With DFT (r2SCAN), we obtain for the Ga₅As₄Sb (11-20) surface (R3m, #160) (8.1 Å film) an ionization potential (IP) of 5.1 eV.

With MACE-MPA-0 (machine-learned potential), we obtain for Sn₂Pd₂TaSc (R3m, #160) a formation energy of -0.5 eV/atom.

With PET-MAD-S 1.6 (machine-learned potential), we obtain for the pyrite-type PdAs₂ (0 0 1) surface (6.1 Å film) a surface formation energy of 0.8 J/m^2.

Calculations on LaCu2Sn2 (P4/nmm) with DFT (r2SCAN) (remark: doubtful) yield a density of electronic states g(E) within roughly 0.2 eV on either side of the Fermi level of 0.327 states/eV per atom.